Computed values

r²SCAN+rVV10 predicts that a neutral P-on-Ga antisite (site 2 of 3) in InGa3PAs3 (R3m) (32-atom cell, from the pure elements) has a formation energy of 2.66 eV.

optB88-vdW predicts that P substituting for O (site 1 of 4) in BaH2Cu3V2O10 (C2/m) (1 in 20) (remark: not the ground state; doubtful: the moment doesn't fit the electron count, so bands are partly filled on this k-mesh) has a net spin magnetization integrated over the cell of 1.331 μB and a highest spin moment of any atom of 0.479 μB.

r²SCAN+rVV10 predicts that a neutral aluminum-site vacancy (VAl) (next to 3 Al, 12 Co and 1 Nb) in Al2Co8MoNb (P3m1, no. 156) (cell size N_atoms = 36) (remark: doubtful) has a net spin magnetization integrated over the cell of 40.53 μB.

hybrid DFT (HSE06) predicts that the (110) surface of Mg5Zr4 (I4/mmm) (13.9 Å film) has a DOS within ~0.2 eV of EF of 0.782 states/eV per atom.

DFT-PBEsol predicts that Pd5TiSi (P4/mmm, no. 123) has a DOS within ~0.4 eV of EF of 0.537 states/eV per atom.

DFT (r2SCAN) predicts that Ga2IrBa (P63/mmc, no. 194) has a length of lattice vector a of 4.297 Å, a unit-cell edge length c of 11.85 Å, a density of 8.221 g/cc, a mean NN distance of 2.771 Å and a minimum nearest-neighbour distance of 2.548 Å.

r²SCAN+rVV10 predicts that the ZnCo2Ge(110) surface (P4/mmm, no. 123) (6.0 Å slab) has a work function of 4.85 eV.

r²SCAN+D3(BJ) predicts that Bi3SbSe3Te3 (Cm, no. 8) has a length of lattice vector a of 7.348 Å, a lattice constant b of 4.241 Å and a unit-cell edge length c of 20.22 Å.

DFT (r2SCAN) predicts that the GaPd2Mg(110) surface (Fm-3m, no. 225) (4.4 Å slab) has a mean NN distance of 2.623 Å, a slab thickness between the outermost nuclei of 2.714 Å and a minimum nearest-neighbour distance of 2.600 Å.

WC gives the (001) surface of PbTe2 (Pa-3) (7.6 Å film) a calculated direct band gap of 0.781 eV.

TASK gives the Zn2CdSeTe2(100) surface (I-4m2, no. 119) (6.4 Å slab) an electron affinity (EA) of 3.02 eV.

hybrid DFT (HSE06) gives tantalum substituting for tungsten (TaW) (site 1 of 2) in tristrontium tungstate (Sr3WO6) (R-3, no. 148) (site fraction 1/4) (remark: doubtful: it includes the strain energy of another functional's geometry) an energy of substitution of 0.22 eV.